Simulation summary

According to WC, B20 PtAl (P213) (-0.8% uniaxial strain along [001]) has a density of states within about 0.2 eV of the Fermi level of 0.207 states/eV per atom. According to v2-sregTM, Mn2AgSnTe4 (I-42m, no. 121) has a density of states within about 0.2 eV of the Fermi level of 0.502 states/eV per atom and a largest spin moment on one atom of 4.149 μB.